Calculated properties

Within RPBE on rescaled r2SCAN geometries, an unsupported 0.21-nm-thick nanosheet with (111) faces, made of Cu (space group Fm-3m) (1 monolayer, 300 K, transport along [1-21]) (remark: not checked against measurements) is found to have a G_ball/W (ΔE_F = -0.2 eV) of 3.08 G₀/nm, a G_ball/W (ΔE_F = -0.1 eV) of 3.13 G₀/nm, a G_ball/W (ΔE_F = +0.1 eV) of 3.23 G₀/nm and a G_ball/W (ΔE_F = +0.2 eV) of 3.27 G₀/nm.
An unsupported 0.4-nm-thick nanosheet with (110) faces, made of AlNi (space group Pm-3m) (2-monolayer film, J ∥ [001], 300 K) was studied in r2SCAN meta-GGA (remark: not checked against measurements), where its ballistic conductance per unit width G/W equals 6.86 G₀/nm, its area-normalized ballistic conductance equals 1.31 ×10¹⁵ S/m², its per-area ballistic conductance ratio (G/A)/(G/A)_bulk equals 1.33 and its conductivity normalised by its bulk value at the same constant τ equals 0.837.
An unsupported 3.02-nm-thick nanosheet with (0001) faces, made of MoP (space group P-6m2) (conduction along [11-20] at 300 K, 19 layers of atoms, each face ending in molybdenum) was studied in r2SCAN meta-GGA (remark: not checked against measurements), where its ballistic conductance per unit width G/W equals 22.3 G₀/nm, its area-normalized ballistic conductance equals 0.571 ×10¹⁵ S/m², its per-area ballistic conductance ratio (G/A)/(G/A)_bulk equals 0.953 and its conductivity normalised by its bulk value at the same constant τ equals 0.687.
Within RPBE on rescaled PBEsol geometries, a free-standing 0.4 nm thick (111) film of Co (space group Fm-3m) (2 atomic layers, 300 K, current along [10-1]) (remark: not checked against measurements) is found to have a ballistic conductance per unit width G/W of 6.42 G₀/nm, an area-normalized ballistic conductance of 1.21 ×10¹⁵ S/m², a per-area ballistic conductance ratio (G/A)/(G/A)_bulk of 0.761, a conductivity normalised by its bulk value at the same constant τ of 0.850 and a relative contribution of the majority spin channel to the total ballistic conductance of 46 %.
A free-standing 1.17 nm thick (010) film of NiSi (space group Pnma) (7 atomic layers, with 3.5 N atoms/nm² adsorbed in an ordered layer on the top face, 300 K, current along [001]) was studied in RPBE on rescaled r2SCAN geometries (remark: not checked against measurements), where its G_ball/W (ΔE_F = -0.2 eV) equals 5.27 G₀/nm, its G_ball/W (ΔE_F = -0.1 eV) equals 4.59 G₀/nm, its G_ball/W (ΔE_F = +0.1 eV) equals 5.15 G₀/nm and its G_ball/W (ΔE_F = +0.2 eV) equals 5.23 G₀/nm.
Within PBEsol + non-self-consistent spin-orbit coupling on rescaled r2SCAN geometries, an unsupported 1.08-nm-thick nanosheet with (010) faces, made of PtSi (space group Pnma) (6-monolayer film, J ∥ [001], 300 K) (remark: not checked against measurements) is found to have a G_ball/W (ΔE_F = -0.2 eV) of 2.90 G₀/nm, a G_ball/W (ΔE_F = -0.1 eV) of 4.28 G₀/nm, a G_ball/W (ΔE_F = +0.1 eV) of 4.76 G₀/nm and a G_ball/W (ΔE_F = +0.2 eV) of 4.74 G₀/nm.
An unsupported 0.68-nm-thick nanosheet with (110) faces, made of Ir (space group Fm-3m) (5 atomic layers thick, top surface covered by an ordered oxygen overlayer at 9.5 atoms nm⁻², T = 300 K, current ∥ [001]) was studied in PBEsol + non-self-consistent spin-orbit coupling on rescaled r2SCAN geometries (remark: not checked against measurements), where its ballistic conductance per unit width G/W equals 6.94 G₀/nm, its area-normalized ballistic conductance equals 0.793 ×10¹⁵ S/m², its per-area ballistic conductance ratio (G/A)/(G/A)_bulk equals 0.407 and its conductivity normalised by its bulk value at the same constant τ equals 0.149.
Within RPBE on rescaled r2SCAN geometries, an unsupported 1.1-nm-thick nanosheet with (100) faces, made of CoSi (space group P2_13) (20 atomic layers, both surfaces Co/Si-terminated and cut 0.87 Å above the next Co/Si plane, T = 300 K, transport along the higher-conductivity in-plane <100> direction) (remark: not checked against measurements; functionals differ widely on its moments) is found to have a ballistic conductance per unit width G/W of 4.17 G₀/nm, an area-normalized ballistic conductance of 0.290 ×10¹⁵ S/m², a per-area ballistic conductance ratio (G/A)/(G/A)_bulk of 3.85, a conductivity normalised by its bulk value at the same constant τ of 3.38 and a relative contribution of the majority spin channel to the total ballistic conductance of 61 %.
A free-standing 0.62 nm thick (010) film of TiSi2 (space group Fddd) (with a the shortest axis and c the longest, 9 atomic layers, both faces Si-terminated and cut 0.72 Å above the next Ti layer, 300 K, current along [100]) was studied in PBEsol on rescaled r2SCAN geometries (remark: not checked against measurements), where its G_ball/W (ΔE_F = -0.2 eV) equals 3.17 G₀/nm, its G_ball/W (ΔE_F = -0.1 eV) equals 3.51 G₀/nm, its G_ball/W (ΔE_F = +0.1 eV) equals 4.34 G₀/nm and its G_ball/W (ΔE_F = +0.2 eV) equals 4.43 G₀/nm.
An unsupported 1.06-nm-thick nanosheet with (110) faces, made of AlIr (space group Pm-3m) (5 atomic layers thick, top surface covered by an ordered oxygen overlayer at 7.9 atoms nm⁻², T = 300 K, current ∥ [1-10]) was studied in PBEsol on rescaled r2SCAN geometries (remark: not checked against measurements), where its ballistic conductance per unit width G/W equals 4.00 G₀/nm, its area-normalized ballistic conductance equals 0.293 ×10¹⁵ S/m², its per-area ballistic conductance ratio (G/A)/(G/A)_bulk equals 0.913, its conductivity normalised by its bulk value at the same constant τ equals 0.606 and its ballistic conductance ratio G/G_clean (same crystallographic direction) equals 0.535.
An unsupported 1.8-nm-thick nanosheet with (112) faces, made of AsTa (space group I4_1md) (Ta-terminated upper face, dissimilar lower face, 16 atomic layers, I ∥ [11-1] at 300 K) was studied in r2SCAN meta-GGA (remark: not checked against measurements; magnetic here, unlike the bulk, perhaps spuriously; functionals differ widely on its moments; very sensitive to the Fermi level), where its G_ball/W (ΔE_F = -0.2 eV) equals 2.44 G₀/nm, its G_ball/W (ΔE_F = -0.1 eV) equals 1.30 G₀/nm, its G_ball/W (ΔE_F = +0.1 eV) equals 2.76 G₀/nm and its G_ball/W (ΔE_F = +0.2 eV) equals 3.56 G₀/nm.
An unsupported 1.81-nm-thick nanosheet with (111) faces, made of Pt (space group Fm-3m) (8-monolayer film, J ∥ [10-1], 300 K) was studied in PBEsol + non-self-consistent spin-orbit coupling (remark: not checked against measurements), where its G_ball/W (ΔE_F = -0.2 eV) equals 38.9 G₀/nm, its G_ball/W (ΔE_F = -0.1 eV) equals 38.4 G₀/nm, its G_ball/W (ΔE_F = +0.1 eV) equals 32.5 G₀/nm and its G_ball/W (ΔE_F = +0.2 eV) equals 29.1 G₀/nm.
Within RPBE on rescaled r2SCAN geometries, a free-standing 0.59 nm thick (101) film of MoSi2 (space group I4/mmm) (6 atomic layers, both faces Si-terminated and cut 0.99 Å above the next Mo layer, with 7.4 H atoms/nm² adsorbed in an ordered layer on the top face, 300 K, current along [1-1-1]) (remark: not checked against measurements) is found to have a G_ball/W (ΔE_F = -0.2 eV) of 2.23 G₀/nm, a G_ball/W (ΔE_F = -0.1 eV) of 2.56 G₀/nm, a G_ball/W (ΔE_F = +0.1 eV) of 2.82 G₀/nm and a G_ball/W (ΔE_F = +0.2 eV) of 2.52 G₀/nm.
Within PBEsol + non-self-consistent spin-orbit coupling on rescaled r2SCAN geometries, a free-standing 4.12 nm thick (0001) film of WC (space group P-6m2) (29 atomic layers, both faces W-terminated, 300 K, current along [11-20]) (remark: not checked against measurements) is found to have a G_ball/W (ΔE_F = -0.2 eV) of 20.5 G₀/nm, a G_ball/W (ΔE_F = -0.1 eV) of 18.9 G₀/nm, a G_ball/W (ΔE_F = +0.1 eV) of 15.1 G₀/nm and a G_ball/W (ΔE_F = +0.2 eV) of 13.4 G₀/nm.
Within r2SCAN meta-GGA, an unsupported 0.47-nm-thick nanosheet with (100) faces, made of Mo (space group Im-3m) (3-monolayer film, J ∥ [001], 300 K) (remark: not checked against measurements; magnetic here, unlike the bulk, perhaps spuriously) is found to have a G_ball/W (ΔE_F = -0.2 eV) of 9.07 G₀/nm, a G_ball/W (ΔE_F = -0.1 eV) of 8.26 G₀/nm, a G_ball/W (ΔE_F = +0.1 eV) of 7.79 G₀/nm and a G_ball/W (ΔE_F = +0.2 eV) of 7.73 G₀/nm.
Within r2SCAN meta-GGA, an unsupported 0.31-nm-thick nanosheet with (010) faces, made of RhSi (space group Pnma) (2-monolayer film, J ∥ [001], 300 K) (remark: not checked against measurements; very sensitive to the Fermi level) is found to have a G_ball/W (ΔE_F = -0.2 eV) of 3.77 G₀/nm, a G_ball/W (ΔE_F = -0.1 eV) of 3.46 G₀/nm, a G_ball/W (ΔE_F = +0.1 eV) of 1.72 G₀/nm and a G_ball/W (ΔE_F = +0.2 eV) of 2.50 G₀/nm.